Relaxed structures from a DFT study of C on O's site next to Ga on In's site in In2O3 (Ia-3)

They can include metastable forms and reference structures, such as a clean host or a free molecule. Learned potentials proposed many of the starting structures, and made any amorphous part.

A periodic cell (CGaIn63O95, charge +3, net moment 1 μB), relaxed in r2SCAN:
160
Lattice="-10.1569 0 10.1569 -10.1569 0 -10.1569 0 -10.1569 -10.1569" pbc="T T T"
O -8.952 -9.05 -16.77
O -11.733 -8.958 -16.358
In -10.17 -7.616 -15.607
In -7.593 -9.843 -15.265
O -13.707 -8.97 -14.164
O -11.281 -6.657 -14.065
O -9.054 -8.581 -13.929
O -6.291 -9.054 -13.67
In -12.822 -7.594 -12.827
In -7.549 -7.541 -12.841
In -10.557 -4.993 -12.802
In -4.727 -10.152 -12.687
O -9.017 -6.319 -11.768
O -11.262 -8.974 -11.743
O -14.068 -8.596 -11.376
O -3.977 -8.579 -11.36
O -6.259 -6.661 -11.382
O -11.827 -6.237 -11.443
O -11.281 -3.531 -11.359
Ga -10.413 -7.41 -11.195
In -12.72 -9.848 -10.207
In -2.543 -9.816 -10.154
In -7.594 -5.415 -10.196
In -12.712 -4.723 -10.155
In -15.2 -7.6 -9.826
In -5.104 -7.632 -9.835
In -10.164 -2.553 -9.817
C -10.112 -7.635 -9.328
O -6.767 -8.929 -9.099
O -3.568 -6.267 -9.066
O -16.739 -8.965 -9.042
O -13.59 -6.306 -9.027
O -8.642 -4.041 -9.014
O -14.12 -3.524 -8.964
O -11.724 -1.205 -9.049
O -1.131 -8.591 -8.947
O -9.224 -6.918 -8.766
O -10.898 -8.411 -8.705
O -13.917 -9.035 -8.607
O -3.933 -9.042 -8.605
O -16.4 -6.197 -8.597
O -6.373 -6.227 -8.605
O -11.363 -3.969 -8.585
O -8.954 -1.167 -8.58
In -17.75 -7.614 -7.613
In -2.566 -7.621 -7.636
In -14.882 -5.069 -7.621
In -4.76 -5.072 -7.648
In -7.599 -2.561 -7.63
In -12.702 -2.536 -7.626
In -10.495 -0.011 -7.62
In -12.771 -7.615 -7.486
In -7.527 -7.638 -7.47
In -9.884 -4.981 -7.47
O -1.215 -6.187 -6.683
O -6.291 -3.986 -6.661
O -14.036 -1.134 -6.659
O -8.915 -9.053 -6.577
O -11.369 -6.211 -6.611
O -16.425 -3.979 -6.646
O -16.323 -8.601 -6.283
O -6.143 -8.646 -6.264
O -3.997 -6.645 -6.315
O -11.274 -1.578 -6.285
O -11.712 -8.987 -6.194
O -14.148 -6.617 -6.247
O -18.751 -6.289 -6.182
O -8.599 -6.253 -6.202
O -13.655 -3.884 -6.193
O -3.533 -3.866 -6.229
O -9.022 -3.473 -6.249
O -6.632 -1.215 -6.212
In -10.149 -7.625 -5.373
In -15.231 -2.554 -5.421
In -5.077 -2.541 -5.431
In -2.558 -5.401 -5.148
In -17.776 -4.727 -5.102
In -7.613 -4.718 -5.055
In -12.721 -0.348 -5.12
In -7.595 -9.854 -5.02
In -12.707 -5.406 -5.036
In -5.108 -7.591 -4.751
In -15.207 -7.638 -4.736
In -10.182 -2.549 -4.739
O -13.659 -8.953 -3.955
O -6.677 -6.28 -3.965
O -16.757 -6.249 -4.018
O -1.605 -3.856 -4.01
O -8.599 -1.203 -3.99
O -11.267 -6.638 -3.86
O -11.718 -3.882 -3.948
O -16.361 -3.505 -3.881
O -6.199 -3.492 -3.885
O -14.128 -1.575 -3.889
O -3.982 -1.564 -3.878
O -9.039 -8.604 -3.848
O -3.917 -6.145 -3.581
O -6.276 -9.028 -3.496
O -14.034 -6.201 -3.488
O -19.102 -3.988 -3.499
O -8.962 -3.928 -3.483
O -11.411 -1.116 -3.535
In -9.878 -0.059 -2.666
In -15.553 -5.047 -2.567
In -12.714 -2.561 -2.554
In -14.911 -0.023 -2.567
In -12.683 -7.608 -2.515
In -7.622 -7.622 -2.514
In -10.482 -5.072 -2.511
In -5.445 -5.061 -2.548
In -17.772 -2.533 -2.537
In -7.608 -2.51 -2.549
In -2.56 -2.528 -2.54
O -11.36 -9.033 -1.551
O -8.947 -6.197 -1.551
O -14.034 -3.961 -1.565
O -3.883 -3.974 -1.576
O -16.427 -1.123 -1.567
O -6.292 -1.091 -1.555
O -6.163 -6.639 -1.205
O -11.244 -3.453 -1.198
O -19.191 -1.592 -1.183
O -9.048 -1.328 -1.168
O -8.587 -8.968 -1.084
O -11.713 -6.253 -1.092
O -16.808 -3.892 -1.125
O -6.668 -3.85 -1.119
O -13.655 -1.207 -1.134
O -3.521 -1.199 -1.11
In -5.065 -2.556 -0.352
In -15.236 -2.539 -0.351
In -10.153 -7.616 -0.32
In -7.608 -5.419 0.003
In -12.689 -4.723 0.008
In -17.768 -0.346 0.01
In -7.55 -0.432 0.082
In -10.156 -2.5 0.349
O -8.593 -3.866 1.097
O -9.021 -6.649 1.215
O -14.117 -3.491 1.185
O -16.351 -1.585 1.192
O -6.158 -1.596 1.223
O -11.662 -1.042 1.154
O -11.357 -3.899 1.566
O -8.93 -1.145 1.614
In -9.823 -5.072 2.525
In -12.716 -2.515 2.527
In -15.553 -0.006 2.522
In -5.407 -0.035 2.55
In -7.6 -2.582 2.561
In -10.41 -0.114 2.716
O -14.026 -1.095 3.503
O -9.05 -3.516 3.885
O -11.298 -1.615 3.916
O -6.646 -1.214 3.972
In -12.71 -0.353 5.107
In -10.15 -2.54 5.436
O -8.599 -1.217 6.214
O -11.357 -1.121 6.665
In -9.824 -0.004 7.65

A periodic cell (CGaIn63O95, charge +2), relaxed in r2SCAN:
160
Lattice="-10.1569 0 10.1569 -10.1569 0 -10.1569 0 -10.1569 -10.1569" pbc="T T T"
O -8.951 -9.05 -16.811
O -11.733 -8.959 -16.36
In -10.161 -7.617 -15.61
In -7.606 -9.838 -15.278
O -13.702 -8.969 -14.156
O -11.28 -6.651 -14.065
O -9.052 -8.591 -14.003
O -6.273 -9.084 -13.698
In -12.806 -7.596 -12.812
In -10.546 -4.997 -12.79
In -7.561 -7.655 -12.739
O -11.286 -8.969 -11.739
O -9.015 -6.27 -11.749
O -14.08 -8.594 -11.373
O -3.98 -8.583 -11.357
O -11.808 -6.246 -11.427
O -11.281 -3.528 -11.354
O -6.239 -6.651 -11.35
Ga -10.371 -7.431 -11.194
In -12.712 -9.838 -10.207
In -2.544 -9.815 -10.154
In -7.602 -5.413 -10.19
In -12.712 -4.726 -10.156
In -15.201 -7.601 -9.826
In -5.099 -7.631 -9.818
In -10.164 -2.556 -9.814
C -10.124 -7.63 -9.319
O -16.737 -8.968 -9.054
O -3.565 -6.265 -9.055
O -6.728 -8.922 -9.038
O -1.131 -8.589 -8.951
O -13.596 -6.301 -9.02
O -8.646 -4.035 -9.003
O -14.128 -3.517 -8.962
O -11.725 -1.205 -9.047
O -10.922 -8.405 -8.701
O -9.247 -6.913 -8.735
O -13.919 -9.033 -8.604
O -3.918 -9.044 -8.598
O -16.401 -6.197 -8.601
O -6.379 -6.208 -8.585
O -11.371 -3.968 -8.579
O -8.956 -1.17 -8.584
In -17.752 -7.617 -7.627
In -2.561 -7.621 -7.63
In -14.889 -5.065 -7.62
In -4.758 -5.07 -7.639
In -7.601 -2.56 -7.627
In -12.709 -2.531 -7.623
In -10.499 -0.011 -7.623
In -12.778 -7.613 -7.478
In -7.523 -7.629 -7.457
In -9.89 -4.977 -7.462
O -1.21 -6.187 -6.682
O -6.289 -3.98 -6.653
O -14.042 -1.128 -6.654
O -8.918 -9.047 -6.571
O -11.378 -6.205 -6.601
O -16.431 -3.976 -6.646
O -16.326 -8.595 -6.297
O -3.992 -6.643 -6.306
O -11.277 -1.578 -6.279
O -11.711 -8.986 -6.193
O -6.143 -8.643 -6.243
O -14.161 -6.616 -6.238
O -18.745 -6.285 -6.198
O -8.604 -6.249 -6.19
O -13.66 -3.881 -6.191
O -3.528 -3.866 -6.223
O -9.025 -3.468 -6.244
O -6.631 -1.212 -6.219
In -10.154 -7.624 -5.37
In -15.237 -2.552 -5.418
In -5.078 -2.538 -5.428
In -2.551 -5.402 -5.139
In -17.772 -4.75 -5.089
In -12.71 -0.347 -5.107
In -7.593 -9.849 -5.018
In -12.718 -5.402 -5.029
In -7.614 -4.717 -5.049
In -15.236 -7.635 -4.724
In -5.1 -7.593 -4.74
In -10.175 -2.534 -4.724
O -13.655 -8.951 -3.958
O -16.807 -6.291 -3.956
O -6.673 -6.281 -3.962
O -1.598 -3.857 -4.002
O -8.587 -1.21 -3.992
O -11.275 -6.637 -3.857
O -11.721 -3.875 -3.949
O -16.358 -3.521 -3.881
O -6.194 -3.497 -3.882
O -14.124 -1.574 -3.886
O -3.969 -1.572 -3.881
O -9.041 -8.6 -3.846
O -3.911 -6.149 -3.569
O -6.277 -9.03 -3.486
O -14.045 -6.202 -3.488
O -19.104 -3.977 -3.505
O -8.964 -3.944 -3.486
O -11.388 -1.098 -3.512
In -15.575 -5.07 -2.551
In -14.907 -0.02 -2.56
In -9.827 -0.038 -2.625
In -12.692 -7.612 -2.516
In -7.622 -7.622 -2.513
In -10.489 -5.073 -2.511
In -5.44 -5.063 -2.542
In -12.707 -2.552 -2.548
In -17.771 -2.537 -2.539
In -7.612 -2.522 -2.542
In -2.555 -2.531 -2.536
In -4.725 -0.004 -2.536
O -11.36 -9.035 -1.554
O -8.953 -6.199 -1.555
O -14.043 -3.961 -1.569
O -3.882 -3.973 -1.57
O -16.427 -1.124 -1.571
O -6.281 -1.107 -1.569
O -6.167 -6.643 -1.204
O -11.261 -3.47 -1.192
O -19.192 -1.594 -1.183
O -9.046 -1.427 -1.184
O -8.588 -8.97 -1.084
O -11.721 -6.26 -1.092
O -16.818 -3.884 -1.117
O -6.661 -3.866 -1.117
O -13.657 -1.204 -1.127
O -3.513 -1.2 -1.11
In -15.237 -2.543 -0.353
In -10.157 -7.617 -0.324
In -5.079 -2.544 -0.348
In -7.611 -5.42 0.001
In -12.696 -4.724 0.006
In -17.768 -0.35 0.008
In -7.583 -0.342 0.017
In -10.151 -2.506 0.347
O -8.591 -3.87 1.103
O -9.025 -6.648 1.206
O -14.119 -3.491 1.188
O -16.351 -1.586 1.19
O -6.191 -1.562 1.194
O -11.67 -1.047 1.155
O -11.357 -3.902 1.568
O -8.933 -1.125 1.594
In -9.816 -5.068 2.528
In -7.602 -2.564 2.544
In -12.713 -2.514 2.527
In -15.554 -0.004 2.521
In -5.418 -0.03 2.541
In -10.407 -0.11 2.706
O -14.026 -1.095 3.503
O -9.041 -3.512 3.885
O -11.294 -1.611 3.915
O -6.648 -1.213 3.973
In -12.706 -0.352 5.107
In -10.144 -2.541 5.433
O -8.594 -1.211 6.216
O -11.351 -1.122 6.664
In -9.822 -0.006 7.65
